According to DFT (r2SCAN), indium β-alumina (Al11InO17) has a B_0 of 170 GPa.